Simulation summary

Calculations on a Zn atom (with a share of the trapped electrons; neighbours O at 1.92, 1.95 and 2.33 Å; nearest metal In at 2.51 Å; 2.68 Å from the defect) at interstitial H (charge -1; as a hydroxyl; nearest metals Zn at 2.5 Å, Zn at 2.6 Å, Zn at 2.7 Å, Zn at 2.7 Å and In at 2.9 Å) in a-In-Zn-O (cation ratio In:Zn = 1:3) with HSE06 on r2SCAN geometries (remark: such values missed their lab check; a learned potential made the glass; it may ionize in a larger cell; metals trap two of the electrons, and in HSE06 such forms are almost never as stable as charge +1; includes a lasting rearrangement of the glass) yield a ⁶⁷Zn NQCC (C_Q) of 31.6 MHz and an EFG asymmetry parameter η of 0.46.

Calculations on a Zn atom (bonded to 4 O; 2.81 Å from the defect) at interstitial H (charge -1; as a hydroxyl; nearest metals Zn at 2.2 Å, Zn at 2.4 Å, Zn at 2.4 Å, Zn at 2.4 Å and Zn at 2.8 Å) in a-Ga-Zn-O (cation ratio Ga:Zn = 1:5) with LAK on r2SCAN geometries (remark: such values missed their lab check; a learned potential made the glass; it may ionize in a larger cell; metals trap two of the electrons, and in HSE06 such forms are almost never as stable as charge +1; includes a lasting rearrangement of the glass) yield a ⁶⁷Zn NQCC (C_Q) of -13.1 MHz.

With HSE06 on r2SCAN geometries, we obtain for a Zn atom (bonded to 5 O at 1.97 to 2.14 Å) in a-InGaZnO (In:Ga:Zn = 1:3:6) (defect-free, melt-quenched sample 5) (remark: such values missed their lab check; a learned potential made the glass) a ⁶⁷Zn NQCC (C_Q) of 6.1 MHz.

With r²SCAN, we obtain for a Zn atom (bonded to 4 O at 1.92 to 2.11 Å) in amorphous Ga-Zn oxide (Ga:Zn = 1:2) (defect-free, quenched sample 6) (remark: such values missed their lab check; a learned potential made the glass) a ⁶⁷Zn NQCC (C_Q) of -19.3 MHz and an EFG asymmetry parameter η of 0.89.

Calculations on a Zn atom (bonded to 4 O; 2.55 Å from the defect) at interstitial H (charge -1; as a hydroxyl; nearest metals Zn at 2.5 Å, In at 2.5 Å, Zn at 2.5 Å, Zn at 2.6 Å and In at 2.7 Å) in a-InGaZnO (In:Ga:Zn = 2:1:3) with r²SCAN (remark: such values missed their lab check; a learned potential made the glass; it may ionize in a larger cell; metals trap two of the electrons, and in HSE06 such forms are almost never as stable as charge +1) yield a ⁶⁷Zn NQCC (C_Q) of 16.1 MHz and an EFG asymmetry parameter η of 0.35.

With HSE06 on r2SCAN geometries, we obtain for a Zn atom (bonded to 5 O at 1.89 to 2.25 Å) in amorphous In-Zn oxide (In:Zn = 1:2) (defect-free, quenched sample 4) (remark: such values missed their lab check; a learned potential made the glass) a ⁶⁷Zn NQCC (C_Q) of -33.0 MHz.

Calculations on a Zn atom (bonded to 4 O at 1.94 to 2.01 Å) in a-Ga-Zn-O (cation ratio Ga:Zn = 1:1) (defect-free, melt-quenched sample 7) with r²SCAN (remark: such values missed their lab check; a learned potential made the glass) yield a ⁶⁷Zn NQCC (C_Q) of 11.2 MHz and an EFG asymmetry parameter η of 0.39.

Calculations on a Zn atom (bonded to 4 O; 3.62 Å from the defect) at an O vacancy (charge +2; the missing O was bonded to 1 Ga and 3 Zn; nearest metals Zn at 1.7 Å, Zn at 2.4 Å, Ga at 2.4 Å, Zn at 3.0 Å and Ga at 3.3 Å) in amorphous In-Ga-Zn oxide (In:Ga:Zn = 1:1:2) with LAK on r2SCAN geometries (remark: such values missed their lab check; a learned potential made the glass; includes a lasting rearrangement of the glass) yield a ⁶⁷Zn NQCC (C_Q) of 22.7 MHz.

Calculations on a Zn atom (bonded to 4 O at 1.95 to 1.99 Å) in a-In-Zn-O (cation ratio In:Zn = 1:5) (defect-free, melt-quenched sample 3) with HSE06 on r2SCAN geometries (remark: such values missed their lab check; a learned potential made the glass) yield a ⁶⁷Zn NQCC (C_Q) of 19.5 MHz.